With CHGNet 0.3.0 (machine-learned potential), we obtain for ZrN in P63/mmc (+1.5% uniaxial strain along [11-20]) a strain energy of 1.348 meV atom⁻¹ and a uniaxial normal stress (compression negative) of 2.293 GPa.
Calculations on Fe3GaBi in R-3m (+1.6% biaxial strain in the (0001) plane) with PET-OMat-S (machine-learned potential) yield a V/N of 15.9 Å³/atom.
With PET-MAD-S 1.6 (machine-learned potential), we obtain for CrSi2 in P6422 (-1.2% uniaxial strain along [0001]) a frequency of the lowest Γ-point optical mode (negative values denote imaginary frequencies) of 203.1 cm⁻¹.
With HSE06 hybrid DFT, we obtain for Ba2OI2 in Cmmm a calculated direct gap E_g,dir of 3.671 eV.
Calculations on GaBAsSb in R3m (on the lattice of InBAsSb) with r2SCAN+rVV10 yield an average nearest-neighbour interatomic distance of 2.243 Å and a d_avg (Ga site to first-shell neighbours) of 2.599 Å.
With DFT (PBEsol), we obtain for ordered Ta1.5Nb1.5Pb in R32 (+2.4% biaxial strain in the (0001) plane, other dimensions held) a near-Fermi-level density of states (DOS, window half-width ≈ 0.2 eV) of 1.066 states/eV per atom.
When Cu2MgSnS4 (I-42m) at ambient pressure is measured, the band gap is 1.6 eV. Calculations on Cu2MgSnS4 in P-3m1 (at 4 GPa) with AM05 yield a calculated bandgap energy of 0.00 eV.
When unstrained AgGaS2 (I-42d) is measured, the band gap is 2.73 eV. With vdW-DF2, we obtain for AgGaS2 in I-42d (on the lattice of AgGaSe2) a calculated bandgap energy of 0.18 eV.